Formula, Space group, Method, Atomic volume [Å³/atom]
ReNiSiP, Pmn21, r2SCAN meta-GGA, 13.0
Pt₇Ni₃, No. 166, r2SCAN meta-GGA, 14.2
Zr2Co2In, P4/mbm, r2SCAN meta-GGA, 17.4
LiCa3YO5, C2, r2SCAN meta-GGA, 13.2
InZn₃LiS₅, No. 82, r2SCAN+rVV10, 20.5
Be₂La₂SiO₇, No. 15, r2SCAN meta-GGA, 11.5
PbCoWTa, No. 129, r2SCAN meta-GGA, 18.7
K6Bi2O, Amm2, r2SCAN+rVV10, 34.0
LiTlCd2Se4, I-42m, r2SCAN+rVV10, 27.6
CuCsTeS₇, No. 4, DFT (PBEsol), 28.7
ThCr2Si2-type Ru₂BaAs₂, No. 139, SCAN, 21.2
AlCuSi₂N₄, No. 7, r2SCAN meta-GGA, 9.9